First-principles data

## Al3CoSc3Si2 (P-62m)
DFT-HSE06 results
ΔEf: -0.74 eV atom⁻¹

## Al2NbW5 (P-4m2)
DFT-PBEsol results
remark: without LO-TO splitting
top zone-centre optical mode: 348 cm^-1